Crystal & System & Method & Remark & Result \\
\hline
H interstitial near the amorphous ZrO$_{2}$/amorphous SiO$_{2}$ interface & distance to interface 1 = 0.8 Å, in a-SiO$_{2}$, CN(O) = 1 at q = +1, CN(Zr) = 1 at q = -1 & DFT-HSE06 & one site in one model; includes a wider rearrangement of the stack; not converged with the cell's size; its depth differs with its charge; this method missed its lab check & transition level above valence band of amorphous ZrO2 (+1/-1) 3.65 eV; transition level below conduction band of amorphous ZrO2 (+1/-1) 1.41 eV; transition level above valence band of amorphous SiO2 (+1/-1) 4.43 eV; transition level below conduction band of amorphous SiO2 (+1/-1) 3.05 eV \\
V_O near the a-ZrO$_{2}$/a-Al$_{2}$O$_{3}$ interface & d = 4.1 Å from interface 2 into a-ZrO$_{2}$, local coordination 3 × Zr & TASK & one site in one model; the glass itself may hold the carrier; not converged with the cell's size; a lower structure may be missing; the same calculation in HSE06 missed its lab check & transition level above valence band of amorphous ZrO2 (+2/0) 3.68 eV \\